At the HSE06-D3(BJ)//r2SCAN+rVV10 level, HfI4 adsorbed on a full inhibitor layer of butylphosphonic acid (bound by BuPO3H2 + OH* → PC4H10O3* + H2O; 3.4 per nm²), less one molecule per cell, on amorphous SiO2 with 4.1 OH per 100 Å² of surface (1.45 nm² of surface per supercell) (remark: not checked against measurements; one patch of a glass that a learned potential made; the slab has a lower form) shows an energy of molecular adsorption, with negative values meaning bound of -2.50 eV.